Simulation summary

[RPBE//rev-vdW-DF2] elementary step Rh(acac)(CO)2* → Rh(CH3C(O)CHC(CH2)O)(CO)2* + H* on O-precovered Rh(211) (7.9 O/nm²), 1.78 nm² cell, acac: acetylacetonate (remark: the surface itself rearranges; the layer rearranges into a higher form than its reference, and a lower one may exist; the reactant is unbound in this method, so this means little): activation energy from the adsorbed reactant = 1.72 eV
[r²SCAN+rVV10//rev-vdW-DF2] the reaction CH3CH2I* → C2H5* + I* on Ru(0001) precovered with 5.9 Cl per nm², 1.02 nm² cell (remark: the same calculation in rev-vdW-DF2 missed its lab check on clean surfaces' barriers): activation energy from the adsorbed reactant = 1.06 eV, activation barrier for the back reaction starting from separately adsorbed products = 2.00 eV, change in transition-state energy from the clean surface, with both energies relative to the gas = 1.26 eV
[optB88-vdW//rev-vdW-DF2] the reaction HCOOH* → HCOO* + H* on Mo(321) precovered with 6.3 Br per nm², 1.11 nm² cell (remark: the same calculation in rev-vdW-DF2 missed its lab check on clean surfaces' barriers): activation energy from the adsorbed reactant = 0.28 eV, activation barrier for the back reaction starting from separately adsorbed products = 1.42 eV, change in transition-state energy from the clean surface, with both energies relative to the gas = 0.49 eV
[RPBE//rev-vdW-DF2] the reaction HCOOH* → CHOH* + O* on Ir(111) precovered with 1.9 hfac per nm², 1.61 nm² cell, hfac: hexafluoroacetylacetonate (remark: the reactant is unbound in this method, so this means little): activation energy from the adsorbed reactant = 1.56 eV